An O atom (bonded to 2 In and 2 Ga; 3.13 Å from the defect) at an O vacancy holding two H (charge 0; as two H on metals; the missing O was bonded to 1 In, 1 Ga and 1 Zn; nearest metals Ga at 2.0 Å, Zn at 2.2 Å, In at 2.2 Å, Ga at 3.0 Å and Zn at 3.7 Å) in amorphous InGaZnO4 of low density (4.75 g/cm³) was studied in LAK on r²SCAN geometries (remark: such values missed their lab check; a learned potential made the glass), where its nuclear quadrupole coupling constant C_Q of ¹⁷O equals 3.56 MHz.